Formula & Space group & System & Functional & Remark & Defect formation energy [eV] \\
\hline
TaW3S3Se5 & Pm, monoclinic & neutral S-site vacancy (VS) (site 1 of 3), 24-atom cell, chemical potentials of the pure elements & r2SCAN+D3(BJ) & - & 3.5 \\
Hf2InTe4 & P2/m, monoclinic & neutral Te-site vacancy (VTe) (5-fold site), 28-atom cell, chemical potentials of the pure elements & HSE & doubtful: it includes the strain energy of another functional's geometry & 2.3 \\
InGa7As8 & Pm & neutral H interstitial, 32-atom cell, from the pure elements & vdW-DF-cx & doubtful: it includes the strain energy of another functional's geometry & 1.7 \\
Zr2TiAl3 & P63/mmc, hexagonal & neutral Zr on the Ti site (ZrTi), 36-atom cell, chemical potentials of the pure elements & BEEF-vdW & doubtful: it includes the strain energy of another functional's geometry & 0.6 \\
Y2HfPt3Si4 & P-4m2, tetragonal & neutral Hf interstitial (Hf(i)), 30-atom cell, chemical potentials of the pure elements & GGA-PBEsol & - & 2.9 \\
Y8Sb3PTe4 & R-3m, rhombohedral & neutral Y-site vacancy (VY) (next to 3 Sb and 3 Te), 32-atom cell, chemical potentials of the pure elements & SevenNet-l3i5 (machine-learned potential) & - & 1.6 \\
Ti4Nb3N7 & C2/m & neutral N vacancy (site 1 of 4), 42-atom cell, from the pure elements & HSE & doubtful: it includes the strain energy of another functional's geometry & 2.1 \\
CaLaPd5As2 & P4/mmm, tetragonal & neutral As on the Pd site (AsPd) (12-fold site), 36-atom cell, chemical potentials of the pure elements & HSE & doubtful: it includes the strain energy of another functional's geometry & 1.3 \\
MgAg3Ga3 & R-3, rhombohedral & neutral C interstitial defect (C(i)), 28-atom cell, chemical potentials of the pure elements & HSE & doubtful: it includes the strain energy of another functional's geometry & 2.3 \\
Si5CGe4 & I-4 & neutral Si-on-Ge antisite, 40-atom cell, from the pure elements & LAK & doubtful: it includes the strain energy of another functional's geometry & -0.2 \\
ordered In0.2Al0.8As0.6Sb0.4 & Cm, monoclinic & neutral Sb-site vacancy (VSb) (site 2 of 2), 30-atom cell, chemical potentials of the pure elements & MACE-MPA-0 (machine-learned potential) & - & 2.3 \\
Ni2Cu5Al & Pbam, orthorhombic & neutral Cu-site vacancy (VCu) (site 3 of 3), 32-atom cell, chemical potentials of the pure elements & SevenNet-0 (machine-learned potential) & - & 0.9 \\